Crystal, Symmetry, System, Method, Remark, Phonon thermal conductivity at 200 K [W/mK], Phonon thermal conductivity at 400 K [W/mK], Phonon thermal conductivity at 600 K [W/mK]
4H-silicon carbide, -, "H dopant on a C site, 4H polytype, H displaced from the quasi-cubic C site, q = -1, defect density 1e20 cm^-3, without phonon-carrier scattering, orientation-averaged", r2SCAN + T-matrix and Boltzmann transport, "this method missed its lab check on dopants that give free carriers; the defect's scattering is probably a little low; rough, as a distortion around the defect is nearly unstable", 136, 86.1, 66.8
diamond (carbon), -, "substitutional Be dopant, charge state +1, 3 unpaired electrons, free-carrier scattering neglected, defect concentration 1 × 10²⁰ cm⁻³", HSE06 (partly with r2SCAN force constants) + T-matrix and Boltzmann transport, "the same calculation in r2SCAN missed its lab check on dopants that give free carriers; leaves out scattering by the defect's spin or reorientation; from a small supercell, whose images affect the defect strongly", 2030, 716, 540
β-Ga2O3, C2/m, "C on O's site, threefold (two tetrahedral Ga neighbors) O site, charge -1, 1 unpaired electron, no free-carrier scattering, 1e20 defects/cm³, averaged over directions", HSE06 (partly with r2SCAN force constants) + T-matrix and Boltzmann transport, the same calculation in r2SCAN missed its lab check on dopants that give free carriers; the defect's scattering is probably a little low; leaves out scattering by the defect's spin or reorientation, 25.0, 11.2, 7.34
ZnInGaO4, R3m, "Na on In's site, ordered model, neutral, 1e20 defects/cm³, averaged over directions", PBEsol (partly with r2SCAN force constants) + T-matrix and Boltzmann transport, "the same calculation in r2SCAN missed its lab check; the real, disordered material conducts heat much less well", 22.4, 11.5, 7.98